compound & symmetry & case & theory & remark & result \\
\hline
Rh2O3(II)-type aluminium oxide & - & substitutional Sb on the Al site, site fraction 1/16 & r²SCAN+D3(BJ) & - & substitution energy E$_{sub}$ 7.9 eV \\
InGa2As2Sb & Imm2 & (100) surface, 6.3 Å film & PBEsol+D3(BJ) & - & VBM depth below vacuum 4.8 eV \\
IrGaAl$_{4}$ & Fddd & substitutional Fe on the Ir site, site fraction 1/4 & HSE & - & substitution energy E$_{sub}$ 4.0 eV \\
LiCu$_{4}$Zn$_{4}$ & I4/mmm & - & r²SCAN+SOC & - & average volume per atom 12 A^3/atom \\
VRh$_{5}$ & Cmmm & (010)-oriented surface, slab thickness = 11.2 Å & GGA-PBEsol & - & vacuum work function 4.8 eV \\
La2Co3Ir3Rh4 & Imm2 & - & r²SCAN & - & electronic density of states near the Fermi level (within about 0.4 eV) 1.088 states/eV per atom; spin polarization ratio near the Fermi energy -27.85 %; maximum local spin moment 1.905 μB \\
Ti$_{2}$W$_{3}$N$_{5}$ & P$\bar{6}$m2 & neutral N vacancy (site 3 of 3), pure-element reservoirs, 40-atom supercell & GGA-PBEsol & - & defect formation energy 1.4 eV \\
La$_{5}$In$_{3}$ & I4/mcm & (100)-oriented surface, slab thickness = 12.7 Å & vdW-DF-C09 & - & electronic density of states near the Fermi level (within about 0.2 eV) 1.309 states/eV per atom \\
PbCd3Se2Te2 & Cm & Bi substituting for Te (next to 4 Cd), 1 in 8 & GGA-PBEsol & - & substitution energy E$_{sub}$ 1.5 eV \\
ZrSeHI & R3m & freestanding sheet, number of layers: 3 & HLE16 & doubtful & vacuum work function 4.2 eV \\
Mn$_{2}$CoAl & F$\bar{4}$3m & substitutional In on the Al site, site fraction 1/8 & HSE & doubtful: the moment doesn't fit the electron count, so bands are partly filled on this k-mesh & calculated HOMO-LUMO gap 0.000 eV; net spin magnetization integrated over the cell 64.75 μB; maximum local spin moment 3.757 μB \\
alpha-lanthanum metaborate & - & substitutional H on the O site (site 1 of 3), site fraction 1/36 & r²SCAN+D4 & - & substitution energy E$_{sub}$ 6.9 eV \\
Au$_{3}$CuIn$_{2}$Sn$_{6}$ & P$\bar{3}$m1 & - & PET-MAD-S 1.6 (machine-learned potential) & - & Hill shear modulus 12.67 GPa; Hill-averaged Young's modulus 35.53 GPa; c$_{11}$ 84.35 GPa; c$_{12}$ 53.73 GPa; c$_{13}$ 51.22 GPa; c$_{33}$ 68.42 GPa \\
Cd$_{3}$Al$_{2}$GaBi$_{3}$Te$_{3}$ & Cm & - & DFT-LDA & - & ΔH$_{f}$ -0.2 eV per atom \\
TiCu3S4 & P-43m & Cl substituting for S, 1 in 16 & DFT-LDA & - & electronic density of states near the Fermi level (within about 0.4 eV) 0.621 states/eV per atom \\
MnGa & R$\bar{3}$m & substitutional Re on the Mn site (site 1 of 3), site fraction 1/13 & GGA-PBEsol & - & substitution energy E$_{sub}$ 0.6 eV \\
Pu$_{3}$Ga & Pm$\bar{3}$m & (111)-oriented surface, slab thickness = 5.1 Å & HSE & not the ground state & magnetic moment 4.4 μB per atom \\
Zn$_{5}$S$_{2}$Te$_{3}$ & I$\bar{4}$m2 & (100)-oriented surface, slab thickness = 6.2 Å & HSE & doubtful: the cells may differ in a second way, such as a distortion that only some of them made, so their differences needn't come from the stated change & electron affinity χ 3.4 eV \\
Nb$_{2}$WSi$_{6}$ & C222 & substitutional Al on the Si site (next to 2 Nb, 9 Si and 3 W), 4.17% Al doping & r²SCAN+SOC & - & electronic density of states near the Fermi level (within about 0.4 eV) 0.294 states/eV per atom \\
AgCu2 & I4/mmm & (110) surface, 5.7 Å film & GGA-PBEsol & - & electronic density of states near the Fermi level (within about 0.2 eV) 0.342 states/eV per atom \\
Pb5S2SeTe2 & C2/m & - & HSE & - & lattice parameter along the a axis 14.61 angstrom; lattice parameter b 4.397 angstrom; c lattice constant 10.79 angstrom \\
Ba$_{4}$Mg$_{4}$Si$_{3}$Ge & Pm & - & GGA-PBEsol & - & average volume per atom 27 A^3/atom \\
VWTaC$_{3}$ & P3m1 & - & GGA-PBEsol & - & average volume per atom 10 A^3/atom \\
α′-digallium trisulfide & Cc & substitutional Sb on the Ga site (site 1 of 2), site fraction 1/24 & r²SCAN+rVV10 & doubtful: it includes the strain energy of another functional's geometry & substitution energy E$_{sub}$ 2.5 eV \\